DFT results

Q: What does r²SCAN give for an O atom (bonded to 1 In, 2 Ga and 1 Zn; 3.81 Å from the defect) at an O vacancy holding one H (charge +1; as H on metal; the missing O was bonded to 2 Ga and 2 Zn; nearest metals Zn at 1.6 Å, Zn at 2.2 Å, Ga at 2.3 Å, Ga at 2.6 Å and Ga at 3.5 Å) in a-InGaZnO4 (cooling rate 3 K/ps) (remark: not checked against measurements; a learned potential made the glass; without the cell's charged background, about 0.2 eV higher per unit of positive charge; with the core hole its sign may differ)?
A: The O 1s BE shift (initial state only) vs. mean O BE of the defect-free film is 0.17 eV and the O 1s binding energy shift without final-state effects, relative to the same atom in the absence of the defect is 0.04 eV.